First-principles data

CaHfS3(100) surface (Pnma), 3.5 Å slab by DFT-HSE06 => surface energy γ 0.97 J/m^2
FeSbSe(010) surface (P2_1/c), 9.0 Å slab by SevenNet-l3i5 (machine-learned potential) => surface energy γ 0.66 J/m^2
Fe2Co2PtNi(10-10) surface (P-3m1), 14.0 Å slab by r²SCAN+rVV10 (remark: doubtful: it includes the strain energy of another functional's geometry) => surface energy γ 2.66 J/m^2
Heusler MnCu2In(110) surface, 6.5 Å slab by DFT-PBEsol => surface energy γ 1.37 J/m^2